Simulation summary

Sr2PdAu3Ge4 [Ibam], Ibam order with 50% unlike pairs
functional: optB88-vdW
remark: doubtful: it includes the strain energy of another functional's geometry
energy of formation: -0.5 eV per atom